Calculated properties

bare W(100), one impact of a neutral 15 eV He atom, incident along the normal, on a line that passes 0.70 Å from W at the top and 1.57 Å from W 1.5 Å below the top, slab at 0 K, depths below the host's highest atom, negative above it | r²SCAN molecular dynamics (remark: one trajectory, not a mean) | kinetic energy carried by the projectile 16.6 fs into the trajectory: 12.50 eV | kinetic energy carried by the projectile 24.4 fs into the trajectory: 13.50 eV | kinetic energy carried by the projectile 32 fs into the trajectory: 13.90 eV | kinetic energy carried by the projectile 42 fs into the trajectory: 14.28 eV | kinetic energy carried by the projectile 49.4 fs into the trajectory: 14.37 eV
clean Pt(111), one impact of a neutral 6.8 eV Xe atom, angle to normal: 45°, impact parameters: 1.59 Å and 1.69 Å (two top-layer Pt atoms), slab temperature: 0 K, depth origin: topmost host atom, positive downward | r²SCAN molecular dynamics (remark: one trajectory, not a mean) | kinetic energy carried by the projectile 113.7 fs into the trajectory: 3.93 eV | kinetic energy carried by the projectile 136.4 fs into the trajectory: 3.38 eV | kinetic energy carried by the projectile 193.3 fs into the trajectory: 3.87 eV | kinetic energy carried by the projectile 246.8 fs into the trajectory: 4.10 eV | kinetic energy carried by the projectile 299.8 fs into the trajectory: 4.07 eV | kinetic energy carried by the projectile 353.2 fs into the trajectory: 4.01 eV
fluorine-terminated silicon (100) in the 2×1 reconstruction (one F at each end of every dimer), one impact of a neutral 35 eV Ar atom, incident along the normal, on a line that passes 1.31 Å from Si 2.5 Å below the top and 0.63 Å from Si 3.9 Å below the top, slab at 0 K, depths below the host's highest atom, negative above it | r²SCAN molecular dynamics (remark: one trajectory, not a mean) | kinetic energy carried by the projectile 31.4 fs into the trajectory: 32.29 eV | kinetic energy carried by the projectile 36.7 fs into the trajectory: 29.52 eV | kinetic energy carried by the projectile 59.6 fs into the trajectory: 6.92 eV | kinetic energy carried by the projectile 69.5 fs into the trajectory: 2.16 eV | kinetic energy carried by the projectile 237.8 fs into the trajectory: 0.98 eV | kinetic energy carried by the projectile 360.8 fs into the trajectory: 0.18 eV
(0001) graphite surface, one impact of a neutral 30 eV Ar atom, incident at 90° to the surface plane, undeflected path 0.08 Å from one C and 1.36 Å from a second, both in the topmost layer, target temperature 0 K, depth increasing inward from the highest host atom | r²SCAN molecular dynamics (remark: one trajectory, not a mean) | kinetic energy carried by the projectile 69 fs into the trajectory: 3.27 eV | kinetic energy carried by the projectile 82.2 fs into the trajectory: 6.93 eV | kinetic energy carried by the projectile 93.3 fs into the trajectory: 7.42 eV